Computed values

| Crystal | Symmetry | Method | Result |
|---|---|---|---|
| Rb$_2$CaCe$_2$Se$_6$ | C2/m | r2SCAN+rVV10 | nearest neighbours (Ce–Se) 2.86 Å; nearest neighbours (Ca–Se) 2.97 Å; nearest neighbours (Rb–Se) 3.44 Å |
| SrBi$_2$Mo$_4$O$_{16}$ | C2/c | r²SCAN | nearest neighbours (Mo–O) 1.71 Å; nearest neighbours (Bi–O) 2.27 Å; nearest neighbours (Sr–O) 2.60 Å |